First-principles data

compound  symmetry  system  method  result  measured
orthorhombic Cd4OS3  Pmn21, #31  -  HSE  calculated bandgap energy 1.79 eV  -
orthorhombic CsH3Li2O3  Cmcm, #63  -  r²SCAN  cell volume per atom 11.7 Å³/atom  -
cubic Rb3SbSe3  P213, #198  -  r²SCAN  formation energy from the elements -1.13 eV/atom  -
monoclinic La2N3Ti  C2/c, #15  (010) surface plane  r²SCAN  electron work function 2.26 eV  -
half-Heusler RhSbTh  -  -  r²SCAN  ΔE (ZrBeSi-type phase − this phase) 133 meV/atom  -
orthorhombic Ca2Ge3Pd4  Cmce, #64  (011) surface plane  r²SCAN  γ_surf 1.02 J/m^2  -
tetragonal CoHf2  I4/mcm, #140  (100) surface plane  r²SCAN  γ_surf 2.10 J/m^2  -
tetragonal Gd2HgRh2  P4/mbm, #127  (110) surface plane  r2SCAN+rVV10  γ_surf 1.49 J/m^2  -
triclinic AgGa2ITe3  P1, #1  -  r²SCAN  cell volume per atom 33.2 Å³/atom  -
γ′-Co3Ta  -  (110) surface plane  r²SCAN  γ_surf 2.89 J/m^2  -
C14 Mn2Ta  -  -  r²SCAN  G-modulus 115 GPa; Young's modulus 262 GPa  -
rhombohedral ordered PbSe0.25S0.75  R-3m, #166  -  G₀W₀@HSE06  lowest direct QP gap from one-shot GW starting from HSE06 1.11 eV; minimum direct gap minus fundamental gap (G0W0 on HSE06) 0.00 eV  -
orthorhombic AsCoMo  Pnma, #62  -  r²SCAN  bulk modulus K 216 GPa  -
LiP  P21/c  -  r²SCAN  crystal density 2.01 g/cm3; energy above the lowest-energy combination of other phases -8 meV/atom; cohesive energy (E_coh) 3.09 eV/atom  density = 2.022 g/cm³ (LiAs type, single crystal, X-ray density, X-ray diffraction)
hexagonal ordered Hf0.25Ti0.75  P63/mmc, #194  -  the RPA on formation and cohesion (on r2SCAN's orbitals)  cohesive energy in the random-phase approximation 5.02 eV/atom  -
cubic GeMnZn  F-43m, #216  -  r²SCAN  cell volume per atom 17.1 Å³/atom  -